Calculated properties

Q: What does DFT-PBEsol give for orthorhombic ordered YPd2Sn0.5Si1.5 (space group Amm2) (keeping the Y2Mn4SnSi3 lattice)?
A: The near-Fermi-level density of states (DOS, window half-width ≈ 0.2 eV) is 0.599 states/eV per atom.